When randomly placed Ge atoms on Rh sites in Rh (Fm-3m) (2.9 per 100 lattice sites) is calculated with DFT (PBEsol), the minimum Ge–Ge nearest-neighbor distance is 2.91 Å, the minimum Ge–Rh nearest-neighbor distance is 2.56 Å and the minimum Rh–Rh nearest-neighbor distance is 2.63 Å.